Q: What does OFR2 give for Pt3Al5 (space group Cmmm) (remark: doubtful: it includes the strain energy of another functional's geometry)?
A: The formation energy is -0.7 eV/atom.

Task: estimate the PBEsol result for Cu3AuPd6 (space group C2).
Answer: formation energy -0.1 eV/atom